Computed values

## Co₆Ga (space group R3̄, #148), double counting: fixed, bands: pbesol, kelvin: 600
PBEsol+DMFT at 600 K with a fixed double counting, paramagnetic results
DMFT-calculated electronic gap of the paramagnet: 0.0 eV
DMFT quasiparticle mass enhancement m*/mb: 2.09
DMFT-calculated electronic heat capacity coefficient per f.u.: 100.0 mJ/(mol K²)
maximum persistent local moment μ_loc (one Cartesian component, paramagnetic DMFT): 0.69 μ_B
largest equal-time local moment along one axis in DMFT: 1.58 μ_B

## HfNb₂O₇ (space group P2₁/c, #14)
r2SCAN+rVV10 results
density: 6.52 g/cm3
ΔE vs. competing phases: 17 meV atom⁻¹
cohesive energy of the solid: 7.21 eV/atom

## Mo₃N₄ (space group Pbcn, #60)
r²SCAN results
density: 7.51 g/cm3
cohesive energy of the solid: 5.71 eV/atom
DOS at EF: 0.013 per eV per atom

## (331) WRe surface (space group Fd3̄m, #227)
r²SCAN results
work function φ: 4.62 eV

## Mg3FeInN4 (space group C2221)
r²SCAN results
largest local moment: 3.65 μ_B
magnetic polarization J: 0.00 T
ferromagnetic stabilization energy relative to the lowest competing magnetic order: -46 meV per magnetic atom

## Mg₂CrWO₆ (space group P1, #1)
the RPA on the spins' coupling (on r2SCAN+U's orbitals) results
RPA energy gain of ferromagnetic over antiparallel alignment: -21 meV per magnetic atom
RPA cation–anion–cation exchange constant: -7.0 meV

## NiFe₂O₄ (space group Imma, #74)
r2SCAN+U results
bulk modulus B0: 188 GPa
measured: NiFe2O4 (spinel, Fd-3m): bulk modulus = 182 GPa

## Li2GeS3 (space group Cc)
r2SCANh results
theoretical electronic band gap: 3.16 eV